r2SCAN+rVV10 gives the reaction Al-O + H2S → Al-SH + H-O of one molecule with one Al-O bond in amorphous LaAlO3 (at one 1.73 Å bond picked for a low transition state, with the attacked Al bonded to 4 O, and the leaving O to 2 Al and 1 La at angles of 114° and 138° to the bond, in the product) (remark: a learned potential made the glass; other bonds change too; the attacked bond doesn't fully break) a Bader charge of the attacked Al of 2.49 e, a Bader charge of the leaving O of -1.53 e, a Bader charge of the molecule's S of -0.88 e and a Bader charge of the transferred H of 0.63 e.